DFT results

transition-state theory on optB88-vdW//r²SCAN+rVV10 run on bare tungsten(110), reaction Mo(NMe2)4 → C8H23MoN4* + H* (by C-H scission; Mo(NMe2)4 = tetrakis(dimethylamido)molybdenum) at a full inhibitor layer of butanethiol (bound by BuSH → C4H9* + S* + ½ H2; 2.7 per nm²), less one molecule per cell,, surface cell area 1.48 nm², p = 10 Pa (remark: not checked against measurements; an unconfirmed saddle; assumes that the H is carried off; its electronic state is in doubt; with estimated vibrations) finished: log10 of net reaction events per site per second at 150 °C, disregarding competing reactions = 1.2, log10 of net reaction events per site per second at 250 °C, disregarding competing reactions = 0.5, log10 of net reaction events per site per second at 350 °C, disregarding competing reactions = -0.6
transition-state theory on optB88-vdW//r²SCAN+rVV10 run on amorphous Al2O3 with 7.2 OH per nm², reaction WCl5 → WCl4* + Cl*, 1.11 nm² cell, gas at 10 Pa (remark: r2SCAN+rVV10 missed its lab check on sticking probabilities; a higher saddle may lie on the way; an unconfirmed saddle; includes a surface proton's move; one patch of a glass that a learned potential made; other bonds change too; the adsorbed molecule has a nearly broken bond; the product can fall back, so it assumes a further step that takes 1 s; the product is barely a minimum; the slab has a lower form; with estimated vibrations) finished: log10 of net reaction events per site per second at 150 °C, disregarding competing reactions = -5.6, log10 of net reaction events per site per second at 250 °C, disregarding competing reactions = -4.4, log10 of net reaction events per site per second at 350 °C, disregarding competing reactions = -3.6, log10 of net reaction events per site per second at 450 °C, disregarding competing reactions = -3.9
transition-state theory on optB88-vdW//r²SCAN+rVV10 run on amorphous SiO₂ film surface with an areal OH density of 4.1/nm², reaction O-H* + AlMe3 → O-AlMe2* + CH4 (AlMe3 = trimethylaluminium) at a full inhibitor layer of (dimethylamino)trimethylsilane (bound by SiMe3(NMe2) + H* → SiC3H9* + C2H7N; 2.8 per nm²), surface cell area 1.45 nm², p = 10 Pa (remark: not checked against measurements; one patch of a glass that a learned potential made; the slab has a lower form; with estimated vibrations) finished: log10 of net reaction events per site per second at 150 °C, disregarding competing reactions = -9.6, log10 of net reaction events per site per second at 250 °C, disregarding competing reactions = -8.4, log10 of net reaction events per site per second at 350 °C, disregarding competing reactions = -7.6
transition-state theory on optB88-vdW//r²SCAN+rVV10 run on bare Ru(0001), reaction [C4H10O3P]H* + RuCp2 → [C4H10O3P]Ru(C5H5)* + CpH (RuCp2 = bis(cyclopentadienyl)ruthenium) at a full inhibitor layer of butylphosphonic acid (bound by BuPO3H2 → PC4H10O3* + ½ H2; 5.7 per nm²), 1.57 nm² cell, gas at 10 Pa (remark: not checked against measurements; from a constrained structure, not a true saddle; the final products' energy is unknown; the reference layer relaxed to a lower form; with estimated vibrations) finished: log10 of net reaction events per site per second at 150 °C, disregarding competing reactions = -84.0, log10 of net reaction events per site per second at 250 °C, disregarding competing reactions = -68.0, log10 of net reaction events per site per second at 350 °C, disregarding competing reactions = -57.1
transition-state theory on rev-vdW-DF2//r²SCAN+rVV10 run on bare Cu(111), reaction IMe → C5H7N2* + H* (by C-H scission; IMe = 1,3-dimethylimidazol-2-ylidene), 0.88 nm² cell, gas at 10 Pa (remark: this method missed its lab check on sticking probabilities; assumes that the H is carried off) finished: log10 of net reaction events per site per second at 150 °C, disregarding competing reactions = 0.3, log10 of net reaction events per site per second at 250 °C, disregarding competing reactions = 2.5, log10 of net reaction events per site per second at 350 °C, disregarding competing reactions = 2.4, log10 of net reaction events per site per second at 450 °C, disregarding competing reactions = 2.0
transition-state theory on optB88-vdW//r²SCAN+rVV10 run on amorphous Si₃N₄ with 4.3×10¹⁴ cm⁻² NH₂ and 4.3×10¹⁴ cm⁻² NH, reaction C5H7O2* + H2O → Hacac + OH* at a full inhibitor layer of acetylacetone (enol) (bound by Hacac + NH2* → C5H7O2* + NH3; 3.4 per nm²), surface cell area 1.16 nm², p = 10 Pa (remark: r2SCAN+rVV10 missed its lab check on layers' densities and losses; a higher saddle may lie on the way; its edge-sharing tetrahedra may be unusually reactive; one patch of a glass that a learned potential made; the loss may only thin the layer; the slab has a lower form) finished: log10 of net reaction events per site per second at 150 °C, disregarding competing reactions = -6.7, log10 of net reaction events per site per second at 250 °C, disregarding competing reactions = -5.4, log10 of net reaction events per site per second at 350 °C, disregarding competing reactions = -4.5, log10 of net reaction events per site per second at 450 °C, disregarding competing reactions = -3.9
transition-state theory on rev-vdW-DF2//r²SCAN+rVV10 run on amorphous HfO2 with 6.7 OH per nm², reaction C5HF6O2* + H* → Hhfac at a full inhibitor layer of hexafluoroacetylacetone (enol) (bound by Hhfac + OH* → C5HO2F6* + H2O; 2.5 per nm²), 1.19 nm² cell (remark: r2SCAN+rVV10 missed its lab check on layers' densities and losses; one patch of a glass that a learned potential made) finished: log10 of net reaction events per site per second at 150 °C, disregarding competing reactions = -5.3, log10 of net reaction events per site per second at 250 °C, disregarding competing reactions = -1.7, log10 of net reaction events per site per second at 350 °C, disregarding competing reactions = 0.7, log10 of net reaction events per site per second at 450 °C, disregarding competing reactions = 2.4
transition-state theory on r²SCAN+rVV10 run on clean (100) surface of TiN, reaction [C4H9S]* + MoOCl4 → Cl* + [C4H9S]MoOCl3 at a full inhibitor layer of butanethiol (bound by BuSH → C4H9S* + ½ H2; 5.6 per nm²), surface cell area 1.78 nm², p = 10 Pa (remark: not checked against measurements; from a constrained structure, not a true saddle; in the adsorbed product the ligand only bridges to the surface; its electronic state is in doubt; other bonds change too; the adsorbed precursor is ionized, so this holds only at about one per cell; the products lie above the transition state; the reference layer relaxed to a lower form; the top may be a constrained point on the way into the layer; with estimated vibrations) finished: log10 of net reaction events per site per second at 250 °C, disregarding competing reactions = -8.8, log10 of net reaction events per site per second at 400 °C, disregarding competing reactions = -7.2, log10 of net reaction events per site per second at 550 °C, disregarding competing reactions = -6.2
transition-state theory on r²SCAN+rVV10 run on bare molybdenum(110), reaction [C4H9O3P]H* + HfCl4 → [C4H9O3P]HfCl3* + HCl at a full inhibitor layer of butylphosphonic acid (bound by BuPO3H2 → PC4H10O3* + ½ H2; 5.9 per nm²), surface cell area 1.54 nm², p = 10 Pa (remark: not checked against measurements; from a constrained structure, not a true saddle; the final products' energy is unknown; with estimated vibrations) finished: log10 of net reaction events per site per second at 150 °C, disregarding competing reactions = -50.4, log10 of net reaction events per site per second at 250 °C, disregarding competing reactions = -40.8, log10 of net reaction events per site per second at 350 °C, disregarding competing reactions = -34.3
transition-state theory on r²SCAN+rVV10 run on amorphous MoO3 with 4.1 OH per nm² (a model of molybdenum's native oxide), reaction Hf(NO3)4 → Hf(NO3)3* + NO3*, 1.46 nm² cell, gas at 10 Pa (remark: this method missed its lab check on sticking probabilities; a higher saddle may lie on the way; an unconfirmed saddle; an upper limit; one patch of a glass that a learned potential made; other bonds change too; the product can fall back, so it assumes a further step that takes 1 s; with estimated vibrations) finished: log10 of net reaction events per site per second at 150 °C, disregarding competing reactions = -15.3, log10 of net reaction events per site per second at 250 °C, disregarding competing reactions = -15.2, log10 of net reaction events per site per second at 350 °C, disregarding competing reactions = -15.1, log10 of net reaction events per site per second at 450 °C, disregarding competing reactions = -15.1